DFT results

compound, space group, case, method, remark, result
monoclinic IrCoSi2, No. 4, "ε_biax = +3.6% in the (001) plane, all other strains zero", PBEsol, -, strain energy per atom 48.86 meV atom⁻¹; average of the two in-plane principal stresses (tension taken as positive) 16.45 GPa
monoclinic Fe3PtNi2, No. 12, (001) in-plane biaxial strain of +1%, EAM (force field), -, strain energy per atom 0.895 meV atom⁻¹; average of the two in-plane principal stresses (tension taken as positive) 1.107 GPa
monoclinic BiSbSeTe2, No. 12, (100) in-plane biaxial strain of +1.6%, PET-OMAD-S+D3(BJ) (machine-learned potential), -, strain energy per atom 2.108 meV atom⁻¹; average of the two in-plane principal stresses (tension taken as positive) 0.703 GPa
monoclinic Sc3Zn2CdGa3O12, No. 8, -3% [010] uniaxial strain, PET-OMAD-S (machine-learned potential), -, strain energy per atom 5.521 meV atom⁻¹; uniaxial stress (tension positive) -5.168 GPa
orthorhombic Ca5Ga2As6, No. 55, (100) in-plane biaxial strain of +2.4%, PET-OMAD-S (machine-learned potential), -, strain energy per atom 9.518 meV atom⁻¹; average of the two in-plane principal stresses (tension taken as positive) 2.658 GPa
cubic zinc telluride, -, (001) in-plane biaxial strain of -1%, r2SCAN+D3(BJ), -, strain energy per atom 1.502 meV atom⁻¹; average of the two in-plane principal stresses (tension taken as positive) -0.730 GPa
rhombohedral Ge5Si9, No. 160, (0001) in-plane biaxial strain of -4.5%, PBEsol, -, strain energy per atom 57.61 meV atom⁻¹; average of the two in-plane principal stresses (tension taken as positive) -10.19 GPa
MoSe2 (molybdenum diselenide), -, "2D form, in-plane strain: +1%, biaxial", PBEsol, -, strain energy per atom 2.636 meV atom⁻¹; average in-plane stress (tensile positive) 1.387 N/m
ordered Hf0.5Zr0.5S2, -, "2D form, in-plane strain: +3%, biaxial", MACE-MPA-0+D3(BJ) (machine-learned potential), -, strain energy per atom 19.35 meV atom⁻¹; average in-plane stress (tensile positive) 2.469 N/m
Ag6GaBi, Pmm2, -0.75% biaxial strain in the (001) plane, SevenNet-0 (machine-learned potential), -, strain energy per atom 0.362 meV atom⁻¹; average of the two in-plane principal stresses (tension taken as positive) -0.400 GPa
wurtzite Si0.5Ge0.5, No. 186, -3.6% [0001] uniaxial strain, LDA, -, strain energy per atom 17.34 meV atom⁻¹; uniaxial stress (tension positive) -7.622 GPa
monoclinic ordered Cd0.75Hg0.25Te, No. 8, (010) in-plane biaxial strain of -1.5%, PBEsol, -, strain energy per atom 3.083 meV atom⁻¹; average of the two in-plane principal stresses (tension taken as positive) -0.870 GPa
MoO3-II, P21/m, +0.8% uniaxial strain along [010], r2SCAN+rVV10, -, strain energy per atom 0.591 meV atom⁻¹; uniaxial stress (tension positive) 1.941 GPa
LaFeO3, Pnma, +2.25% biaxial strain in the (010) plane, PBEsol, doubtful, strain energy per atom 10.45 meV atom⁻¹
tetragonal K2Zn6O7, No. 136, (001) in-plane biaxial strain of -1.6%, PBEsol, -, strain energy per atom 3.245 meV atom⁻¹; average of the two in-plane principal stresses (tension taken as positive) -2.319 GPa
orthorhombic Hf4CN3, No. 47, -2.4% [001] uniaxial strain, SevenNet-l3i5 (machine-learned potential), -, strain energy per atom 6.888 meV atom⁻¹; uniaxial stress (tension positive) -7.753 GPa
cubic Te (tellurium), No. 221, -2% [110] uniaxial strain, rSCAN, doubtful, strain energy per atom 0.975 meV atom⁻¹
tetragonal ordered AlAs0.5Sb0.5, No. 115, -2% [100] uniaxial strain, SevenNet-l3i5 (machine-learned potential), -, strain energy per atom 2.124 meV atom⁻¹; uniaxial stress (tension positive) -1.282 GPa
trigonal LaYS3 (lanthanum yttrium sulfide), No. 156, +1% [11-20] uniaxial strain, PBEsol, -, strain energy per atom 0.195 meV atom⁻¹; uniaxial stress (tension positive) 0.277 GPa
orthorhombic TaSiCSn, No. 25, (001) in-plane biaxial strain of -0.8%, PBE, doubtful, strain energy per atom 1.454 meV atom⁻¹
orthorhombic Ti2N2O, No. 36, (010) in-plane biaxial strain of +1.5%, PBEsol, -, strain energy per atom 3.448 meV atom⁻¹; average of the two in-plane principal stresses (tension taken as positive) 2.362 GPa
trigonal Ge2As2Te5, No. 164, (0001) in-plane biaxial strain of +4.5%, rev-vdW-DF2, -, strain energy per atom 27.21 meV atom⁻¹; average of the two in-plane principal stresses (tension taken as positive) 3.324 GPa
monoclinic HfGeSi4N8, No. 6, (001) in-plane biaxial strain of -2.4%, PBEsol, -, strain energy per atom 15.13 meV atom⁻¹; average of the two in-plane principal stresses (tension taken as positive) -8.877 GPa
monoclinic Ti2WNiSi4, No. 6, (001) in-plane biaxial strain of -2.4%, PET-OMat-S (machine-learned potential), -, strain energy per atom 11.97 meV atom⁻¹; average of the two in-plane principal stresses (tension taken as positive) -6.152 GPa